{"formula": "cobalt aluminide", "sg": "Pm-3m", "case": "P_i, additional low-lying site, P located 1.03 Å from the nearest unrelaxed Co position and adjacent to 3 Co and 2 Al, host Co relaxed away from the lattice sites", "xc": "r2SCAN meta-GGA", "remark": "run without spin, though r2SCAN would give the crystal moments", "closest P-Co contact [Å]": 1.91, "closest P-Al contact [Å]": 2.17}